First-principles data

Calculations on an O vacancy (charge +1; the missing O was bonded to 2 Ga and 1 Zn; nearest metals Ga at 1.6 Å, Zn at 1.8 Å, Ga at 2.1 Å, Zn at 3.4 Å and Zn at 3.4 Å) in amorphous Ga-Zn mixed oxide with a molar Ga-to-Zn ratio of 1:5 with HSE06 on r²SCAN geometries (remark: not checked against measurements; a learned potential made the glass; this form is never the stable one in HSE06) yield a standard deviation of the whole ESR pattern from In, Ga and H hyperfine splittings of 69.9 mT, a standard deviation of the whole ESR pattern from In, Ga and H hyperfine splittings (without the nucleus that adds most) of 1.2 mT and a participation ratio of the spin (as a share of a cell of about 150 atoms) of 0.045.

With r²SCAN+rVV10, we obtain for a surface Si atom (bonded to 3 O, and to F of the adsorbate; 1.8 Å below the adsorbate-free surface's top heavy atom) beside reacted XeF2 (split into FHOXe (with OH from the slab, with no bond to the surface) and F (on Si)) on α-cristobalite SiO2(101) with 4.9 single silanols per nm² (coverage 0.61 per nm²) (remark: other products may be lower) a shortest bond length Si-O of 1.60 Å, a longest bond length Si-O of 1.61 Å and a bond length Si-F (to the adsorbate) of 1.58 Å.

With r²SCAN+rVV10, we obtain for SrTiO3 (perovskite) ((001) film clamped to the lattice of SrRuO3, space group Cc, pseudocubic axes a ≤ b) (remark: not checked against measurements; functionals disagree on how polar it is; its symmetry isn't settled; omits the quantum motion that keeps real SrTiO3 non-polar) a mean polar displacement of Ti along a of 0.051 Å, a mean polar displacement of Ti along b of 0.053 Å and a mean polar displacement of Ti along c of 0.010 Å.

Calculations on an O atom (bonded to 3 In and 1 Zn at 2.07 to 2.25 Å) in amorphous In-Ga-Zn-O (In:Ga:Zn = 4:1:1) (undefected host, quenched structure no. 2) with r²SCAN (remark: such values missed their lab check; a learned potential made the glass; the sign means little, as η is near 1) yield a quadrupole coupling C_Q of ¹⁷O of 2.49 MHz and a field-gradient asymmetry η of 0.96.